Calculated properties

Q: What does r²SCAN+rVV10 give for Na2NiO2 [I4/mmm]?
A: The shear modulus G is 30 GPa and the Young's modulus (Y) is 77 GPa.

Task: estimate the r²SCAN+U result for h-LiMnBO₃.
Answer: D_calc 3.31 g/cc and ΔE vs. competing phases -23 meV per atom

Q: What does r2SCAN give for K₂Li₂PbO₄ [C2/m, no. 12]?
A: The magnetization M is 0.00 μB per atom.

Task: estimate the HSE06 result for Hg₃AsSeI [P3, no. 143].
Answer: calculated smallest direct gap 2.40 eV